Calculated properties

formula & space group & theory & remark & result \\
\hline
AgScTe2 & I-42d & SevenNet-l3i5 (machine-learned potential) & - & volume per atom 35 Å³/atom \\
trigonal LaNiO$_{6}$Cl & P312 & CHGNet 0.3.0 (machine-learned potential) & not the ground state & incompressibility 138 GPa \\